Computed values

At the rigid-ion Morse (force field) level, Ni2GeO4 (Fd-3m) (+1% biaxial strain in the (001) plane) (remark: without LO-TO splitting) shows a highest-frequency Γ mode without LO–TO splitting of 879 1/cm.
According to r2SCAN, D03 Mn3Ga (remark: not the ground state; doubtful; without LO-TO splitting) has a highest-frequency Γ mode without LO–TO splitting of 264 1/cm.
According to HSE12, Sr2Ir2AlSi (#99) (-4.5% biaxial strain in the (001) plane, other dimensions held) (remark: without LO-TO splitting) has a highest-frequency Γ mode without LO–TO splitting of 411 1/cm.
At the PBEsol level, BaSrPb4Te6 (#12) (-2.4% uniaxial strain along [010]) (remark: without LO-TO splitting) shows a highest-frequency Γ mode without LO–TO splitting of 146 1/cm.
At the r2SCAN level, InC3O6H3 (#160) (remark: without LO-TO splitting) shows a highest-frequency Γ mode without LO–TO splitting of 3114 1/cm.
According to PBEsol, RbCdBiI6 (#149) (at 1.5 GPa) (remark: without LO-TO splitting) has a highest-frequency Γ mode without LO–TO splitting of 137 1/cm.
According to PBEsol, Mg2Hg2SSe3 (P3m1) (-3% biaxial strain in the (10-10) plane) (remark: without LO-TO splitting) has a highest-frequency Γ mode without LO–TO splitting of 348 1/cm.
At the HSE06 level, CdZn4SeTe4 (#160) (+2.4% biaxial strain in the (10-10) plane) (remark: without LO-TO splitting) shows a highest-frequency Γ mode without LO–TO splitting of 209 1/cm.
According to rVV10, WSnS4 (#187) (remark: without LO-TO splitting) has a highest-frequency Γ mode without LO–TO splitting of 387 1/cm.
At the PBEsol level, Nb2NiAl3 (P63/mmc) (remark: without LO-TO splitting) shows a highest-frequency Γ mode without LO–TO splitting of 534 1/cm.
At the PET-OMAD-S (machine-learned potential) level, SrAl2Te4 (#97) (remark: without LO-TO splitting) shows a highest-frequency Γ mode without LO–TO splitting of 337 1/cm.
According to PBEsol, MnFe2Al3 (#123) (at 12 GPa) (remark: without LO-TO splitting) has a highest-frequency Γ mode without LO–TO splitting of 392 1/cm.